DFT results

When Ag1 Bi1 Zr6 (Fmmm) is calculated with r²SCAN, the reflectance at 450 nm is 53 %, the reflectance at 550 nm is 51 %, the reflectance at 633 nm is 55 % and the reflectance at 650 nm is 54 %.

When Cu1 Ni1 Zn1 (I4mm) is calculated with r²SCAN, the reflectance at 450 nm is 55 %, the reflectance at 550 nm is 58 %, the reflectance at 633 nm is 62 % and the reflectance at 650 nm is 63 %.

When Zr2TiAuO (P4/mmm) is calculated with r²SCAN, the reflectance at 450 nm is 55 %, the reflectance at 550 nm is 54 %, the reflectance at 633 nm is 56 % and the reflectance at 650 nm is 57 %.

When Al2 Fe3 W1 (P4/mmm) is calculated with r²SCAN, the reflectance at 450 nm is 47 %, the reflectance at 550 nm is 51 %, the reflectance at 633 nm is 53 % and the reflectance at 650 nm is 54 %.

When Hf1 In1 S2 (P3m1) is calculated with r2SCAN+rVV10, the reflectance at 450 nm is 39 %, the reflectance at 550 nm is 21 %, the reflectance at 633 nm is 42 % and the reflectance at 650 nm is 43 %.

We ran r²SCAN on As2 Ca1 Ni4 (R$\bar{3}$m) and found that its reflectance at 450 nm is 46 %, its reflectance at 550 nm is 48 %, its reflectance at 633 nm is 57 % and its reflectance at 650 nm is 57 %.

When Pa9O2N14 (P-3) is calculated with r²SCAN, the reflectance at 450 nm is 39 %, the reflectance at 550 nm is 33 %, the reflectance at 633 nm is 29 % and the reflectance at 650 nm is 29 %.

When Ir2 Pd1 Sc4 Zn1 (R$\bar{3}$m) is calculated with r²SCAN, the reflectance at 450 nm is 33 %, the reflectance at 550 nm is 40 %, the reflectance at 633 nm is 49 % and the reflectance at 650 nm is 50 %.

We ran r²SCAN on Li1 Lu1 Pb1 Pt1 (F$\bar{4}$3m) and found that its reflectance at 450 nm is 63 %, its reflectance at 550 nm is 50 %, its reflectance at 633 nm is 50 % and its reflectance at 650 nm is 49 %.

We ran r²SCAN on Ca5 In6 (Immm) and found that its reflectance at 450 nm is 56 %, its reflectance at 550 nm is 55 %, its reflectance at 633 nm is 65 % and its reflectance at 650 nm is 67 %.

We ran r²SCAN on La5Au4Ga (P4/mmm) and found that its reflectance at 450 nm is 52 %, its reflectance at 550 nm is 63 %, its reflectance at 633 nm is 61 % and its reflectance at 650 nm is 60 %.

When LaY2Pd2Al7 (R-3m) is calculated with r²SCAN, the reflectance at 450 nm is 53 %, the reflectance at 550 nm is 52 %, the reflectance at 633 nm is 52 % and the reflectance at 650 nm is 51 %.